First-principles data

[DD-PBE0 on HSE06 geometries] ferroelectric orthorhombic HfO2, complex formed by a fluorine substitutional on oxygen and a silicon substitutional on hafnium, charge 0, spin 1/2, on the O site with 3 Hf at a mean 2.10 Å, about C1 symmetry, nucleus: O with 1 Si at 1.70 Å and 2 Hf at 2.10 to 2.23 Å, 1.7 Å from the atom with the most spin (remark: this charge is never the stable one; the electron may be partly the host's own): a_iso(¹⁷O) = -40.9 MHz, ¹⁷O dipolar hyperfine coupling T (A∥ = a_iso + 2T) = -6.24 MHz, ¹⁷O CQ = -3.20 MHz, N↑ − N↓ in the atom's Voronoi cell = 0.040 electrons